## α-quartz silicon dioxide, O self-interstitial paired with H in an interstitial position, M_tot = 1 μ_B at q = 0, M_tot = 0 μ_B at q = -1, metastable state at q = -1
HSE06 results
offset ΔQ of the potential energy curve minima for charge states 0 and -1: 3.21 amu^½ Å
largest atomic displacement between the 0 and -1 charge states: 0.55 Å

## HCl on a-HfO2 with 6.7 F per nm², molecularly adsorbed at 0.84 per nm²
RPA@PBEsol//r2SCAN+rVV10 results
remark: not checked against measurements; one small patch, and a learned potential made the glass; the surface is metastable, as it has a lower form; at best metastable, as a reacted form is lower in r2SCAN+rVV10
binding energy to the surface (negative if bound): -0.49 eV

## gaseous Ru(acac)(CO), name: (acetylacetonato)(carbonyl)ruthenium
ωB97X-D3(BJ) results
minimum Ru–O distance between central atom and ligand: 2.001 Å
longest Ru(center)–O(ligand) distance: 2.034 Å
ruthenium–carbon distance (centre to ligand): 1.856 Å
θ_min(C–Ru–O): 91 °
widest angle at ruthenium between Ru–C and Ru–O bonds: 177 °
∠O–Ru–O: 93 °

## glassy AlOF, ligand transfer F* + AlCl(CH3)2 → Cl* + AlF(CH3)2, which hands Cl to a top Al atom (originally bonded to 4 F and 2 O), 1.39 nm² surface cell
rev-vdW-DF2//r2SCAN+rVV10 results
remark: not checked against measurements; one site of one small amorphous model; the starting site has a lower form
reactant adsorption energy before reaction (negative means binding): -1.39 eV
ΔE_rxn (separated reactants → separated products): 0.26 eV
reaction energy before product desorption, relative to the separated reactants: -1.54 eV
desorption energy of the volatile product: 1.80 eV
ΔEr between separated reactants and separated products, surface in its lowest-lying structure found: 0.08 eV

## SiH2F2/Mo(110) adsorption system
rev-vdW-DF2 results
remark: some starts fell apart, so it may be short-lived
shortest interfacial F–Mo bond, adsorbate F to surface Mo: 2.48 Å
shortest interfacial Si–Mo bond, adsorbate Si to surface Mo: 2.52 Å
shortest interfacial H–Mo bond, adsorbate H to surface Mo: 1.82 Å
maximum F-Si bond length within the adsorbate: 1.68 Å
maximum Si-H bond length within the adsorbate: 1.74 Å

## stepped Rh(211) with one Rh atom at a depth of 2.2 Å replaced by O, O shifts off the site during geometry optimization
BEEF-vdW on rescaled rev-vdW-DF2 geometries results
remark: the same calculation in rev-vdW-DF2 missed its lab check on pure metals; metastable, as the impurity lies over 1 eV lower away from the site
energy to replace one rhodium atom with oxygen, using gaseous H2O minus H2 as the source and solid rhodium as the sink: 3.35 eV
impurity segregation energy, E(this site) − E(same site type 4.5 Å deep): -0.25 eV

## H-terminated Si0.5Ge0.5(100)-(2×1) (one H per dimer atom), Cl atom (bonded to Ge of the surface) of reacted Cl2 (split into Cl (on Ge) and Cl (on Si)), adsorbed at a surface density of 0.82 × 10¹⁴ per cm²
r2SCAN on r2SCAN+rVV10 geometries results
remark: one random arrangement of the alloy; other products may be lower
Bader effective charge of chlorine in the ground state: -0.55 e
Bader charge on Cl in the core-hole state, including the charge of the hole: 0.09 e
screening electrons gained by the adsorbate with the core hole (Bader count, which overstates charge transfer): 0.34

## gas-phase ion-pair formation e⁻ + YH(NHMe)2 → Y(NHMe)2⁺ + H⁻ + e⁻
r2SCAN-D4//ωB97X-D3(BJ) results
remark: not checked against measurements
reaction threshold energy from thermochemistry at 0 K: 7.48 eV

## Al(CH3)3(ads) on θ-CuAl2(001) (Al-term., 5.5 Cl/nm² preadsorbed), surface cell area 1.46 nm²
rev-vdW-DF2 results
remark: the surface itself rearranges; the layer rearranges into a higher form than its reference, and a lower one may exist
shortest interfacial C–Al bond, adsorbate C to surface Al: 2.07 Å
maximum Al-C bond length within the adsorbate: 2.27 Å

## α-aluminum oxide in R-3c, substitutional F impurity at the O site, charge +1, atom: O with 4 Al at 1.87 to 1.96 Å, 2.6 Å from the defect
PBEsol ΔSCF on r2SCAN geometries results
remark: such values missed their lab check
change in oxygen 1s binding energy from its perfect-crystal value: 0.60 eV

## Lu2MgGe2 in P4/mbm, r2SCAN structure
r2SCAN + Boltzmann transport with a constant mean free path results
remark: not checked against measurements
orbital magnetoresistance with the field perpendicular to the current (three-axis average, field × mean free path = 100 T nm): 2.1 %
orbital magnetoresistance with the field perpendicular to the current (three-axis average, field × mean free path = 1000 T nm): 62 %
three-axis-averaged longitudinal orbital magnetoresistance at Bλ = 100 T·nm: 1.0 %
three-axis-averaged longitudinal orbital magnetoresistance at Bλ = 1000 T·nm: 19 %

## C in Fd-3m, interstitial Be, in the lowest form on its migration path
PBEsol results
remark: the same calculation in r2SCAN missed its lab check
elastic dipole P at charge +2, Fermi level at the valence band maximum, with Pij = P δij (positive for expansion of the host): 17.7 eV